When the dissociation of adsorbed SiH3Cl into adsorbed SiH3 and Cl on Co/Si-terminated CoSi(100) at a preadsorbed Si coverage of 13.7 nm⁻² (1.17 nm² cell) is calculated with RPBE//rev-vdW-DF2 (remark: the reactant is unbound in this method, so this means little), the activation barrier relative to the adsorbed reactant is 0.77 eV.
When atomic F adsorbed on Rh(100) is calculated with detailed balance with unit sticking on RPBE//rev-vdW-DF2 (remark: the same calculation in rev-vdW-DF2 missed its lab check on binding energies), the log10 of the rate constant for desorption in s⁻¹ at 200 °C is -22.6, the log10 of the rate constant for desorption in s⁻¹ at 300 °C is -16.2 and the log10 of the rate constant for desorption in s⁻¹ at 400 °C is -11.7.